Computed values

Calculations on Sr3Bi2Se6 (R-3m) with r2SCAN+rVV10 yield a per-axis rms displacement of Sr atoms from equilibrium at 0 K of 0.042 angstrom, a per-axis rms displacement of Bi atoms from equilibrium at 0 K of 0.038 angstrom and a per-axis rms displacement of Se atoms from equilibrium at 0 K of 0.045 angstrom.
With HSE06 + SOC, we obtain for positive charge carriers (holes) in Cs₂CeCl₆ (P-3m1) a S (600 K, doping 1e+18 cm⁻³) of 812 μV K⁻¹, a S (600 K, doping 1e+19 cm⁻³) of 613 μV K⁻¹, a S (600 K, doping 1e+20 cm⁻³) of 415 μV K⁻¹ and a S (600 K, doping 1e+21 cm⁻³) of 221 μV K⁻¹.
Calculations on BaSbO₂Cl (Cmcm) with r2SCAN yield a ΔE_hull of 0.0 meV per atom, an E_coh of 4.64 eV/atom, a density ρ of 5.15 g/cm3 and a formation energy with SOC of -2.321 eV/atom.
With r2SCAN, we obtain for PrPS₄ (I4₁/acd) (remark: without LO-TO splitting) a highest Γ-point phonon frequency of 591 cm⁻¹.